First-principles data

## sodium hexabromoplatinate(IV) in R-3
PET-MAD-S 1.6+D3(BJ) (machine-learned potential) results
E_form: -1.22 eV/atom
expt.: Na2PtBr6 (phase not stated): formation enthalpy = -221.8 kcal/mol (298 K)